First-principles data

* fluorinated monoclinic HfO2(-111) with a surface F density of 18.3 × 10¹⁴ cm⁻², surface O atom (bonded to 3 Hf; 3.2 Å below the adsorbate-free surface's top heavy atom) beside intact adsorbed SiMe2(NMe2)2, coverage 0.76 per nm²: r2SCAN+rVV10 (remark: the surface is metastable, as it has a lower form; a bond of the surface opens) shortest O-Hf bond distance 2.02 Å, distance from O to its farthest bonded Hf neighbor 2.11 Å